{"formula": "HfTi₂Al₂", "case": "film, in (100) orientation,, approximately 7 Å thick, indexed in the unit cell of the ordered structure", "xc": "PBEsol", "lattice constant a [Å]": 3.170, "lattice constant b [Å]": 7.373, "mean distance to the nearest neighbour [Å]": 2.684, "height between the outermost atoms [Å]": 6.063}